DFT results

a-InGaZnO (In:Ga:Zn = 4:2:3), O atom (bonded to 3 In and 1 Zn; 3.31 Å from the defect) at an O vacancy (charge 0; the missing O was bonded to 4 In; nearest metals In at 2.2 Å, In at 2.2 Å, In at 2.4 Å, In at 2.4 Å and In at 3.1 Å) by r2SCAN (remark: such values missed their lab check; a learned potential made the glass) → ¹⁷O QCC (C_Q) 2.41 MHz, EFG asymmetry parameter η 0.18
4H-SiC, H-C pair (H_{i}–C_{i}), most stable geometry for each charge state by r2SCAN (remark: not checked against measurements) → Ω_rel at q = 0 14.7 Å3, slope of the defect formation energy versus biaxial strain in the (001) plane (tensile positive) for charge state 0 -408 meV/%, strain derivative of the defect formation energy for uniaxial stress along [100] (tensile strain positive), charge state 0, minimum over defect orientations -219 meV/%, strain derivative of the defect formation energy for uniaxial stress along [100] (tensile strain positive), charge state 0, maximum over defect orientations -51 meV/%
a single W adatom on one layer of pseudomorphic Nb on Mo(110) by transition-state theory on RPBE with r2SCAN+rVV10's prefactor (remark: not checked against measurements; the added element's arrangement is assumed) → hop frequency per pathway in the easiest direction at 25 °C 150000 s⁻¹, hop frequency per pathway in the easiest direction at 100 °C 3.8e+06 s⁻¹, hop frequency per pathway in the easiest direction at 250 °C 1.5e+08 s⁻¹, hop frequency per pathway in the easiest direction at 400 °C 1.1e+09 s⁻¹
methylated amorphous SiO2 (a model of SiOCH), with 2.8 Si-CH3 and 1.4 OH per nm², reaction PhCOOH → C7H5O2* + H* (by O-H scission, opening one of the surface's Si-O bonds; PhCOOH = benzoic acid), 1.45 nm² cell by optB88-vdW//r2SCAN+rVV10 (remark: r2SCAN+rVV10 missed its lab check on barriers; one patch of a glass that a learned potential made; the slab may have a lower form) → ETS − EIS, with the adsorbed state as initial state (IS) 1.71 eV, TS energy relative to separated reactants 0.65 eV